Calculated properties

Formula	Space group	Functional	Remark	Mixing energy relative to Ba2SnO4 and Sr2SnO4 in the I4/mmm structure [meV per atom]
orthorhombic BaSr3Sn2O8	Amm2, No. 38	HSE06	doubtful: the cell and its end members may not have kept one structure	8.426